First-principles data

Task: estimate the PBEsol on r2SCAN geometries result for the Ta_Ti defect in titanium carbide (No. 225) (remark: not checked against measurements).
Answer: Ta impurity formation energy, referenced to bulk Ta and bulk Ti -0.09 eV

Task: estimate the rev-vdW-DF2 result for CH3C(CH3)NCCH2 adsorbate on Al/Cu-terminated η2-CuAl(001) slab (axes b < c < a).
Answer: closest C(ads)–Al(surf) contact 2.03 Å, closest N(ads)–Al(surf) contact 2.06 Å, d_max(C-C) within the adsorbate 1.50 Å and d_max(C-N) within the adsorbate 1.44 Å

Q: What does r2SCAN+rVV10 on rescaled r2SCAN geometries give for Cl at a vacancy trap on the Zr sublattice of zirconium disilicide (No. 63) (remark: not checked against measurements)?
A: The log₁₀(N_vac/N_host) for a trapped Cl fraction of 0.5 at T = 100 °C is -31.6, the log₁₀(N_vac/N_host) for a trapped Cl fraction of 0.5 at T = 400 °C is -17.6 and the log₁₀(N_vac/N_host) for a trapped Cl fraction of 0.5 at T = 800 °C is -11.2.

Q: What does LAK on r2SCAN geometries give for a Zn atom (bonded to 4 O; to 5 O without the defect; 2.41 Å from the defect) at an O vacancy (charge 0; the missing O was bonded to 3 In and 1 Zn; nearest metals In at 2.2 Å, In at 2.3 Å, Zn at 2.4 Å, Zn at 3.2 Å and Zn at 3.2 Å) in amorphous In-Ga-Zn oxide (In:Ga:Zn = 2:1:3) (remark: such values missed their lab check; a learned potential made the glass; it may ionize in a larger cell; includes a lasting rearrangement of the glass)?
A: The ⁶⁷Zn quadrupolar coupling constant C_Q is 20.2 MHz.

Task: estimate the RPBE on r2SCAN geometries result for Au substituted at the Ta position in non-crystalline Ta50Si20N30 (average over sites) (remark: not checked against measurements; a learned potential made the glass; only 1 site gave a value; sites were chosen for an easy hop of the host's atom).
Answer: binding energy to a neighboring Ta vacancy (positive = attractive) 0.74 eV

Q: What does r2SCAN+rVV10 give for the reaction GaCH3* → Ga* + CH3* (decomposition of an adsorbed fragment; the group's CH3 moves to a surface Ge atom that is bonded to its site) bridging neighbouring atoms of two dimers in one row (Si and Si) on otherwise clean Si0.5Ge0.5(001)-(2×1) strained to the Si lattice constant (−2.0%) (2.36 nm² simulation cell) (remark: one random arrangement of the alloy; the reference surface relaxed to a lower form)?
A: The zero-point energy correction to the activation energy is -0.05 eV and the ZPE contribution to the reaction energy ΔE is 0.02 eV.

Q: What does r2SCAN+rVV10 give for a surface In atom (bonded to 5 O, and to Cl of the adsorbate; 0.9 Å below the adsorbate-free surface's top heavy atom) beside intact adsorbed HfCl4 on uncovered (111) face of In2O3 in its bixbyite form (adsorbed at a surface density of 0.56 × 10¹⁴ per cm²) (remark: partly dissociated, with a bond stretched by over 18%; at best metastable, as a reacted form is lower)?
A: The shortest In–O bond is 2.13 Å, the largest bonded In–O distance is 2.34 Å and the In–Cl bond length to the adsorbate is 2.66 Å.

Q: What does DFT (PBEsol) give for the band of the Hf-O stretch of O bonded to Hf and Zn (mixed with the motion of the slab's own bonds; one mode per cell) at the reacting site after the step Zn-O-H* + Hf(NMe2)4 → Zn-O-Hf(NMe2)3* + HNMe2 (earlier: ZnMe2 binds at O-H and loses Me as CH4, then H2O replaces the grafted group's Me with OH, releasing CH4) on α-cristobalite SiO2(101) slab bearing 4.9 single silanols (≡Si-OH) per square nanometer of surface (slab model with a cell area of 1.6 nm²) (remark: the product may have lower forms)?
A: The mean length of the bonds involved in the stretch is 1.904 Å.

Q: What does transition-state theory on RPBE//r2SCAN+rVV10 give for the reaction NMe2* → MeN=CH2* + H* (ligand's decomposition on a metal; following HNMe2 → NMe2* + H) on unpassivated Co(0001) surface (0.84 nm² simulation cell)?
A: The base-10 logarithm of the barrier-crossing rate constant in s⁻¹ at 100 °C is 3.6, the base-10 logarithm of the barrier-crossing rate constant in s⁻¹ at 200 °C is 5.6, the base-10 logarithm of the barrier-crossing rate constant in s⁻¹ at 300 °C is 6.9 and the base-10 logarithm of the barrier-crossing rate constant in s⁻¹ at 400 °C is 7.9.

Task: estimate the r2SCAN meta-GGA result for an O atom (bonded to 1 In and 2 Ga; 2.60 Å from the defect) at an O vacancy with one H 2.9 Å away (charge -1; as H on metal; the missing O was bonded to 2 Ga and 1 Zn; the metals nearest to the vacant site are In at 2.1 Å, In at 2.1 Å, Zn at 2.2 Å, Zn at 3.3 Å and Ga at 3.4 Å) in amorphous oxide with a metal composition of In:Ga:Zn = 2:1:2 (remark: such values missed their lab check; a learned potential made the glass; it may ionize in a larger cell; metals trap two of the electrons, and in HSE06 such forms are almost never as stable as charge +1; includes a lasting rearrangement of the glass).
Answer: C_Q (e²qQ/h) of ¹⁷O 4.95 MHz and asymmetry ηQ of the quadrupole coupling tensor 0.47

Q: What does r2SCAN meta-GGA give for the Mn-C pair (Mn on Ir's site and interstitial C) in Ir (Fm-3m) (108-site supercell, 3.37 Å apart, sharing 3 host neighbours, C beside 6 Ir)?
A: The Mn magnetic moment is 3.63 μ_B and the C magnetic moment is 0.00 μ_B.

Q: What does DD-r2SCAN give for the Pd_Ti defect in rutile titanium dioxide (net spin moment: 2 μB for charge +2, 1 μB for charge +1) (remark: the same atoms are lower as another defect; depends on the cell's size)?
A: The mass-weighted atomic displacement between the relaxed +2 and +1 charge states is 3.21 amu^½ Å and the largest atomic displacement between the +2 and +1 charge states is 0.19 Å.

Task: estimate the ωB97M-V/SMD//B3LYP-D4 result for the aqueous scission of the scandium–oxygen bond in Sc(OH)2(H2O)-OSc(OH)2(H2O) (a molecular model for Sc2O3) by HF in the presence of H3O⁺ (3 more waters included explicitly, 1 mol dm⁻³ etchant with its components already associated, metal first takes up the new ligand) (remark: this method missed its lab check; includes the metal's uptake of water; the metal may hold too few waters; forms with a further bridge, which can be much lower, were left out).
Answer: electronic energy of TS1 (Sc–F bond formation) relative to the isolated reactants -246.8 kJ mol⁻¹

Q: What does optB88-vdW//rev-vdW-DF2 give for SiH2I2* dissociation to SiH2I* + I* on the Ru/Si termination of CsCl-type RuSi(110), Cl-precovered at 7.2 nm⁻² (periodic surface cell of 0.97 square nanometres) (remark: the same calculation in rev-vdW-DF2 missed its lab check on clean surfaces' barriers; the layer rearranges into a higher form than its reference, and a lower one may exist; an adsorbed state may be short-lived; the surface itself rearranges; only an estimate, as no saddle converged)?
A: The activation energy (Ea) relative to the adsorbed reactant state is 0.39 eV.

Task: estimate the HSE06 on r2SCAN geometries result for the N recoil in boron nitride (No. 216) (primary knock-on atom with 4 bonds to B, given 29.7 eV of kinetic energy roughly 3° from [110], 33° from head-on with a bonded neighbor, aimed 0.1 Å wide of the N atom 2.5 Å ahead, one 184-atom simulation at 0 K) (remark: not checked against measurements).
Answer: excess potential energy ΔE_pot over the pristine lattice at the trajectory's highest-energy snapshot 24.37 eV

Task: estimate the r2SCAN+rVV10//rev-vdW-DF2 result for Ta(CH3)3Cl2 adsorbed on Al-terminated Al3Ta(110) precovered with 5.0 C2H5 per nm² (1.4 nm² cell) (remark: the same calculation in rev-vdW-DF2 missed its lab check on clean surfaces; it binds differently on the clean surface).
Answer: ΔE_ads relative to the clean surface (positive = weaker adsorption) 0.09 eV